Calculated properties

Task: estimate the r²SCAN result for half-Heusler NbRhSn.
Answer: minimum Nb–Rh interatomic distance 2.67 Å and minimum Rh–Sn interatomic distance 2.67 Å

Task: estimate the r²SCAN+rVV10 result for tellurium trioxide (TeO3) (C2/m, no. 12).
Answer: minimum Te–O interatomic distance 1.94 Å

Q: What does r²SCAN give for TaO2F (Imma)?
A: The minimum Ta–O interatomic distance is 1.88 Å and the minimum Ta–F interatomic distance is 2.11 Å.

Q: What does r²SCAN give for Ca3C3S (Cm)?
A: The smallest carbon–carbon separation d_min is 1.33 Å, the minimum Ca–C interatomic distance is 2.46 Å and the minimum Ca–S interatomic distance is 2.71 Å.

Task: estimate the r²SCAN+U result for WP2O7 (Pa-3).
Answer: minimum P–O interatomic distance 1.50 Å and minimum W–O interatomic distance 2.01 Å

Q: What does r²SCAN+rVV10 give for tetragonal AgTe2Tm?
A: The minimum Ag–Te interatomic distance is 2.86 Å and the minimum Tm–Te interatomic distance is 2.99 Å.

Q: What does r²SCAN give for Ba2Cu(BO3)2 (C2/m)?
A: The minimum B–O interatomic distance is 1.36 Å, the minimum Cu–O interatomic distance is 1.95 Å and the minimum Ba–O interatomic distance is 2.66 Å.

Q: What does r²SCAN give for Ruddlesden-Popper Sr2HfO4 (I4/mmm)?
A: The minimum Hf–O interatomic distance is 2.05 Å and the minimum Sr–O interatomic distance is 2.40 Å.